DFT results

Within ωB97M(2) with measured sublimation enthalpies and rev-vdW-DF2's formation energy of the solid, the reaction Sc(Me-amd)Cp2(g) + 15/8 SiH2Cl2(g) → ScSi(s) + 5/2 CpH(g) + 7/8 SiHCl3(g) + 3/2 HCN(g) + 17/8 H2(g) + 1/4 N2(g) + 9/8 HCl(g) (Me-amd: N,N'-dimethylacetamidinate) (remark: the same calculation in ωB97M-V missed its lab check) is found to have a heat of reaction at 298 K (ΔH) of 6.02 eV.